{"formula": "SiO2 (amorphous, dried, strained and exposed Si, free OH: 1.4/nm²)", "case": "O atom (bonded to C and Si; accepting an H bond from O; one of 3 alike) of intact adsorbed (3-aminopropyl)triethoxysilane, surface coverage 0.69 nm⁻²", "xc": "r2SCAN+rVV10", "remark": "one small patch, and a learned potential made the glass; the surface is metastable, as it has a lower form", "length of the O–C bond [angstrom]": 1.45, "length of the O–Si bond [angstrom]": 1.65, "d(H···A) of the H-bond accepted from O [angstrom]": 1.80, "Δz above the uppermost heavy atom of the adsorbate-free surface [angstrom]": 0.3}
{"formula": "clean (110) surface of molybdenum", "case": "O atom (bonded to C and Ru, and to Mo of the surface; one of 3 alike) of intact adsorbed Ru(acac)3, surface coverage 0.65 nm⁻²", "xc": "r2SCAN+rVV10", "remark": "partly dissociated, with a bond stretched by over 18%; at best metastable, as a reacted form is lower", "length of the O–C bond [angstrom]": 1.41, "length of the O–Ru bond [angstrom]": 2.06, "oxygen–molybdenum bond distance to the surface [angstrom]": 2.08, "Δz above the uppermost heavy atom of the adsorbate-free surface [angstrom]": 1.9}